Formula	Space group	Case	Functional	Wavenumber of the lowest-lying optical phonon at the Brillouin zone centre (negative if imaginary) [cm^-1]
In3Ga2As4Sb	#160	+2% biaxial strain in the (0001) plane	r2SCAN	30.53
In2Ga4AsP3Sb2	#5	-	PBEsol	42.55
CaAl2S4	R-3m	-	LDA	57.16
Ca3TaN3	Cmcm	-	PBEsol	36.93